DFT results

| compound | symmetry | functional | result |
|---|---|---|---|
| Li3ScIn2O6 | No. 12 | HSE06 hybrid DFT | theoretical smallest direct gap 4.90 eV; theoretical band gap including spin-orbit coupling 4.63 eV |
| SrAgBiS3 | P21/m | HSE06 hybrid DFT | theoretical smallest direct gap 2.01 eV; theoretical band gap including spin-orbit coupling 1.30 eV; theoretical minimum direct band gap with spin-orbit coupling 1.36 eV |